First-principles data

Q: What does r2SCAN with spin–orbit coupling give for orthorhombic RbKPdSe₂ (No. 44)?
A: The spin-splitting energy ΔE (VB) is 9 meV and the spin-orbit-induced spin splitting in the conduction band is 3 meV.

Q: What does r²SCAN give for cubic PuRu₂Sn (No. 225)?
A: The magnetic moment per atom is 1.0 μB/atom.

Q: What does r²SCAN give for orthorhombic CaPt₂Al₅ (No. 71)?
A: The absorption cross section per particle volume (C_abs/V) for a small sphere immersed in water, 400 to 700 nm is 16 μm²/μm³ and the absorption cross section per particle volume (C_abs/V) for a small sphere immersed in water, 700 to 1350 nm is 4.8 μm²/μm³.

Task: estimate the r²SCAN result for orthorhombic Ag₂HgSiS₄ (No. 31).
Answer: electron effective mass 0.22 m₀

Q: What does r2SCAN+rVV10 give for orthorhombic hafnium trisulfide (HfS₃) (No. 63)?
A: The EFG Vzz (Hf) is -2.52 ×10²¹ V/m², the ηQ(Hf) is 0.27, the abs(CQ) for Hf is 205 MHz and the maximum hafnium nuclear quadrupole resonance (NQR) frequency is 43.6 MHz.

Task: estimate the r²SCAN result for monoclinic Sc₆CS₅ (No. 12).
Answer: compression modulus 106 GPa

Q: What does r2SCAN+rVV10 give for TlIn5Se7 (P21/m)?
A: The average partial charge on thallium by Bader partitioning is 0.60 e, the average partial charge on indium by Bader partitioning is 1.08 e and the average partial charge on selenium by Bader partitioning is -0.86 e.

Task: estimate the r2SCAN+U result for MnOF (P41212).
Answer: Bader volume averaged over Mn sites 8.0 Å^3, Bader volume averaged over O sites 12.6 Å^3 and Bader volume averaged over F sites 11.7 Å^3

Q: What does r2SCAN+rVV10 give for hexagonal CsErS₂ (No. 194)?
A: The Bader volume averaged over Cs sites is 34.2 Å^3, the Bader volume averaged over Er sites is 15.0 Å^3 and the Bader volume averaged over S sites is 31.1 Å^3.

Q: What does r2SCAN+rVV10 give for C11H11N3 (C2)?
A: The E_form is 0.0 eV per atom.

Task: estimate the r²SCAN result for MgGaAl (Pnma).
Answer: compression modulus 67 GPa

Q: What does r²SCAN give for hexagonal YZnGa (No. 194)?
A: The EFG Vzz (Y) is -1.88 ×10²¹ V/m², the ηQ(Y) is 0.00, the EFG Vzz (Zn) is 7.41 ×10²¹ V/m², the ηQ(Zn) is 0.00, the abs(CQ) for Zn is 21.8 MHz and the maximum zinc nuclear quadrupole resonance (NQR) frequency is 6.55 MHz.